Computed values

With r2SCAN, we obtain for Pt at the Σ9 (114)[1-10] symmetric tilt grain boundary in bcc Mo (substituting for Mo 2.1 Å from the boundary plane, one solute atom per 0.84 nm²) (remark: this method missed its lab check) an energy change on moving the solute from a substitutional site in bulk Mo to the segregation site of -0.77 eV.